{"formula": "Al", "sg": "Fm-3m", "case": "(111) cleavage through a layer of substitutional Y on Al sites, Γ_Y = 3.63 nm⁻² (1 per 4 primitive 2D cells), cell charge q = 0, cleaved between atomic planes spaced by 2.30 Å", "xc": "DFT-r2SCAN", "rigid separation energy (at a rigid opening of 0.25 Å) [J/m²]": 0.132, "rigid separation energy (at a rigid opening of 0.45 Å) [J/m²]": 0.358, "rigid separation energy (at a rigid opening of 0.51 Å) [J/m²]": 0.431, "rigid separation energy (at a rigid opening of 0.65 Å) [J/m²]": 0.602, "rigid separation energy (at a rigid opening of 0.9 Å) [J/m²]": 0.879, "rigid separation energy (at a rigid opening of 1.4 Å) [J/m²]": 1.290}
{"formula": "Cu", "sg": "Fm-3m", "case": "decohesion between adjacent (100) planes, cut across the 1.79 Å interlayer gap", "xc": "DFT-r2SCAN", "rigid separation energy (at a rigid opening of 1.4 Å) [J/m²]": 2.515, "rigid separation energy (at a rigid opening of 1.9 Å) [J/m²]": 2.998, "rigid separation energy (at a rigid opening of 2.6 Å) [J/m²]": 3.326, "rigid separation energy (at a rigid opening of 3.6 Å) [J/m²]": 3.480, "rigid separation energy (rigidly separated, far apart) [J/m²]": 3.525}
{"formula": "Co", "sg": "P6_3/mmc", "case": "(0001) cleavage through a layer of substitutional P on Co sites, Γ_P = 4.78 nm⁻² (1 per 4 primitive 2D cells), cell charge q = 0, cleaved between atomic planes spaced by 1.98 Å", "xc": "DFT-PBEsol", "rigid separation energy (at a rigid opening of 0.25 Å) [J/m²]": 0.398, "rigid separation energy (at a rigid opening of 0.45 Å) [J/m²]": 0.999, "rigid separation energy (at a rigid opening of 0.5 Å) [J/m²]": 1.161, "rigid separation energy (at a rigid opening of 0.65 Å) [J/m²]": 1.641, "rigid separation energy (at a rigid opening of 0.9 Å) [J/m²]": 2.361, "rigid separation energy (at a rigid opening of 1.4 Å) [J/m²]": 3.374}
{"formula": "Si", "sg": "Fd-3m", "case": "cleavage through a sheet of Ti on Si sites in the (111) plane, 1.95 Ti per nm² or 1 per 4 primitive cells of the plane, neutral cell, cut between atomic planes 2.36 Å apart", "xc": "DFT-r2SCAN", "rigid separation energy (at a rigid opening of 2.2 Å) [J/m²]": 2.896, "rigid separation energy (rigidly separated, far apart) [J/m²]": 3.054}
{"formula": "Ru", "sg": "P6_3/mmc", "case": "decohesion between adjacent (01-12) planes, cut across the 0.53 Å interlayer gap", "xc": "DFT-r2SCAN", "rigid separation energy (at a rigid opening of 0.15 Å) [J/m²]": 0.203, "rigid separation energy (at a rigid opening of 0.3 Å) [J/m²]": 0.682, "rigid separation energy (at a rigid opening of 0.45 Å) [J/m²]": 1.287, "rigid separation energy (at a rigid opening of 0.53 Å) [J/m²]": 1.627, "rigid separation energy (at a rigid opening of 0.6 Å) [J/m²]": 1.926, "rigid separation energy (at a rigid opening of 0.8 Å) [J/m²]": 2.752}